First-principles data

HfSiO4 in I41/amd, Ni on Hf's site, charge 0, spin 1, about C1 symmetry, nucleus: Ni with 6 O at 2.02 to 2.21 Å, part of the defect and with the most spin
functional: DD-PBE0 on HSE06 geometries
remark: transition-metal guests' couplings missed their lab check; the orbital term is left out, and may be large
⁶¹Ni anisotropic hyperfine coupling (A∥ − A_iso)/2: 3.07 MHz

anatase TiO2 in I41/amd, Ni on Ti's site, charge -2, spin 1, about D2d symmetry, nucleus: Ni with 6 O at 2.01 to 2.09 Å, part of the defect and with the most spin
functional: r2SCAN on HSE06 geometries
remark: transition-metal guests' couplings missed their lab check; the orbital term is left out, and may be large
⁶¹Ni anisotropic hyperfine coupling (A∥ − A_iso)/2: 0.18 MHz

diamond cubic Si in Fd-3m, Zn on Si's site next to interstitial Ni, charge 0, spin 1, about C3v symmetry, nucleus: Ni with 1 Zn at 2.30 Å and 6 Si at 2.48 to 2.59 Å, part of the defect and with the most spin
functional: DD-PBE0 on HSE06 geometries
remark: transition-metal guests' couplings missed their lab check; the ground state is unsure; the orbital term is left out, and may be large
⁶¹Ni anisotropic hyperfine coupling (A∥ − A_iso)/2: -7.05 MHz